First-principles data

* tetragonal O6Pb2SnZr (P4mm): PBEsol ΔHf -2.03 eV atom⁻¹
* tetragonal CrCuFeIn (P4mm): PBEsol (remark: not the ground state) ΔHf 0.41 eV atom⁻¹
* rhombohedral CoFeNi2 (R-3m): PET-OMat-S (machine-learned potential) ΔHf 0.00 eV atom⁻¹
* monoclinic Co2CuNi (Cm): PBEsol ΔHf 0.11 eV atom⁻¹